crystal; system; method; remark; result
fluorinated m-HfO2(-111) (18.3 F/nm²); one impact of a neutral 50 eV Ne atom, projectile launched perpendicular to the surface, aimed to miss fluorine at height 1.0 Å by 1.14 Å and hafnium at depth 0.5 Å by 1.30 Å, 0 K substrate, negative depths lie above the highest host atom; r2SCAN molecular dynamics; one trajectory, not a mean; "projectile depth after 0.6 fs -3.50 angstrom; projectile depth after 3.6 fs -2.85 angstrom; projectile depth after 6.6 fs -2.20 angstrom; projectile depth after 9.7 fs -1.56 angstrom; projectile depth after 13.1 fs -0.94 angstrom; projectile depth after 16.5 fs -0.34 angstrom"
rearranged form of bare β-Si3N4(0001); one impact of a neutral 25 eV H atom, incident along the normal, on a line that passes 1.78 Å from N 0.8 Å below the top and 0.46 Å from Si 1.9 Å below the top, slab at 0 K, depths below the host's highest atom, negative above it; r2SCAN molecular dynamics; one trajectory, not a mean; "projectile depth after 0.1 fs -1.46 angstrom; projectile depth after 1 fs -0.83 angstrom; projectile depth after 1.9 fs -0.20 angstrom; projectile depth after 2.9 fs 0.43 angstrom; projectile depth after 3.8 fs 1.05 angstrom; projectile depth after 4.4 fs 1.30 angstrom"
rearranged amorphous Al2O3 with F; one impact of a neutral 50 eV Ar atom, perpendicular impact 0.1 Å from the topmost atom (F), trajectory 0.07 Å from F at +1.3 Å relative to the top and 0.98 Å from Al at the top, substrate T = 0 K, depth referenced to the highest host atom, negative values above it; r2SCAN molecular dynamics; "one trajectory, not a mean; a learned potential made the glass"; "projectile depth after 38.6 fs -1.29 angstrom; projectile depth after 56.5 fs -0.69 angstrom; projectile depth after 107.3 fs 0.37 angstrom; projectile depth after 198 fs 0.45 angstrom; projectile depth after 278.7 fs -1.26 angstrom; projectile depth after 332.7 fs -2.38 angstrom"
α-cristobalite SiO2(101) with 4.9 F per nm²; one impact of a neutral 25 eV Ar atom, incident along the normal, aimed at a point 0.1 Å from the highest Si atom, on a line that passes 0.72 Å from F 1.3 Å above the top and 0.10 Å from Si 0.1 Å below the top, slab at 0 K, depths below the host's highest atom, negative above it; r2SCAN molecular dynamics; one trajectory, not a mean; "projectile depth after 1.2 fs -4.47 angstrom; projectile depth after 7.1 fs -3.82 angstrom; projectile depth after 13 fs -3.18 angstrom; projectile depth after 20.4 fs -2.48 angstrom; projectile depth after 30.8 fs -1.86 angstrom; projectile depth after 44.4 fs -1.37 angstrom"
bare MgO(100); one impact of a neutral 25 eV Ar atom, incident along the normal, aimed at a point 0.1 Å from the middle of the widest gap between the top atoms, on a line that passes 1.40 Å from O at the top and 1.45 Å from Mg at the top, slab at 0 K, depths below the host's highest atom, negative above it; r2SCAN molecular dynamics; one trajectory, not a mean; "projectile depth after 37.1 fs -0.51 angstrom; projectile depth after 80 fs 0.03 angstrom; projectile depth after 129.6 fs -1.18 angstrom; projectile depth after 149.4 fs -2.48 angstrom; projectile depth after 158.6 fs -3.12 angstrom; projectile depth after 176.8 fs -4.41 angstrom"
silicon (100) (clean p(2×2) buckled-dimer starting surface, added chlorine coverage 10.2 nm⁻²); one impact of a neutral 5 eV H atom, at normal incidence onto a 0 K slab, aimed 0.1 Å from the highest Si, flight line 1.85 Å from Cl (1.0 Å above the top) and 0.10 Å from Si (at the top), depth below the top host atom, heights above it negative; r2SCAN molecular dynamics; one trajectory, not a mean; "projectile depth after 0.3 fs -3.39 angstrom; projectile depth after 2.3 fs -2.76 angstrom; projectile depth after 4.4 fs -2.14 angstrom; projectile depth after 6.6 fs -1.51 angstrom; projectile depth after 8.9 fs -1.06 angstrom; projectile depth after 10.6 fs -1.24 angstrom"
clean TiN(100); one impact of a neutral 25 eV F atom, at normal incidence, aim 0.1 Å from the highest Ti, passing 0.10 Å from Ti at depth 0.2 Å and 0.10 Å from N at depth 2.2 Å, slab at T = 0 K, depths relative to the highest host atom (positive below, negative above); r2SCAN molecular dynamics; one trajectory, not a mean; projectile depth after 27.9 fs -2.08 angstrom
monolayer of WS2; one impact of a neutral 25 eV H atom, incident along the normal, on a line that passes 0.49 Å from S at the top and 1.42 Å from W 1.6 Å below the top, slab at 0 K, depths below the host's highest atom, negative above it; r2SCAN molecular dynamics; "the pseudopotentials make the closest collision's repulsion too low; one trajectory, not a mean"; "projectile depth after 6.1 fs -0.13 angstrom; projectile depth after 7.4 fs -0.01 angstrom; projectile depth after 12.5 fs 0.20 angstrom; projectile depth after 19.3 fs 0.26 angstrom; projectile depth after 26.6 fs -1.47 angstrom; projectile depth after 32.6 fs -3.00 angstrom"